{"compound": "hexagonal In2La6Rh", "space_group": "P-62m, No. 189", "method": "r2SCAN meta-GGA", "number of electrons in occupied 5s states per In atom": 1.2, "centre of gravity of the occupied In 5s states with respect to the Fermi energy [eV]": -5.21, "number of electrons in occupied 5p states per In atom": 2.1, "centre of gravity of the occupied In 5p states with respect to the Fermi energy [eV]": -1.19}
{"compound": "orthorhombic La2TeZn", "space_group": "Cmcm, No. 63", "method": "r2SCAN+rVV10", "number of electrons in occupied 5s states per Te atom": 1.6, "centre of gravity of the occupied Te 5s states with respect to the Fermi energy [eV]": -11.97, "number of electrons in occupied 5p states per Te atom": 4.4, "centre of gravity of the occupied Te 5p states with respect to the Fermi energy [eV]": -3.72}
{"compound": "TiV4Cr", "space_group": "P21/m", "method": "r2SCAN meta-GGA", "number of electrons in occupied 3d states per Ti atom": 3.0, "centre of gravity of the occupied Ti 3d states with respect to the Fermi energy [eV]": -1.63, "number of electrons in occupied 3d states per V atom": 4.0, "centre of gravity of the occupied V 3d states with respect to the Fermi energy [eV]": -1.53, "number of electrons in occupied 3d states per Cr atom": 5.1, "centre of gravity of the occupied Cr 3d states with respect to the Fermi energy [eV]": -1.97}
{"compound": "trigonal Ru3Sc2Sn", "space_group": "P-3m1, No. 164", "method": "r2SCAN meta-GGA", "number of electrons in occupied 5p states per Sn atom": 2.7, "centre of gravity of the occupied Sn 5p states with respect to the Fermi energy [eV]": -3.52}